Simulation summary

α-cristobalite SiO2(101) with a single-silanol density of 4.9 nm⁻², band of the rock of CH3 bonded to N (the 2nd highest in wavenumber of 3 such; 2 modes per cell) at the reacting site after the step O-Mo(NMe2)3* → O-MoH(NMe2)2* + MeN=CH2 (earlier: Mo(NMe2)4 binds at O-H and loses NMe2 as HNMe2), 1.6 nm² supercell
functional: r2SCAN+rVV10
remark: such values missed their lab check in r2SCAN+rVV10; the product may have lower forms
minimum harmonic wavenumber among the band's modes: 1123 1/cm
harmonic frequency ω of the band's highest-frequency mode: 1135 1/cm

hydroxylated α-Al2O3(0001) surface with 15.3 bridging OH groups per nm², band of the O-H stretch of weakly hydrogen-bonded OH bonded to two Al (the higher in wavenumber of 2 such; 2 modes per cell) at the reacting site after the step Ru(chd)(CO)3 → Ru(chd)(CO)2* + CO (chd = 1,3-cyclohexadiene), 1.4 nm² supercell
functional: r2SCAN+rVV10
remark: such values missed their lab check in r2SCAN+rVV10; the product may have lower forms
minimum harmonic wavenumber among the band's modes: 3858 1/cm
harmonic frequency ω of the band's highest-frequency mode: 3864 1/cm